Simulation summary

formula & case & method & remark & ionisation energy (face with the higher vacuum level) [eV] & ionisation energy (face with the lower vacuum level) [eV] & electron affinity (face with the higher vacuum level) [eV] & electron affinity (face with the lower vacuum level) [eV] & calculated band gap (counting any surface states) [eV] \\
\hline
unsupported 8-cation-layer Hf₀.₅Zr₀.₅O₂ (110) slab cleaved from the monoclinic P21/c phase & Hf and Zr in alternate planes, with 3 HF taken up on each face per 38 Å² cell & one-shot HSE06 on r2SCAN+rVV10 orbitals and geometries & not checked against measurements; sensitive to the arrangement of H; the k-mesh can miss a band edge & 8.83 & 8.71 & 3.14 & 3.02 & 5.69 \\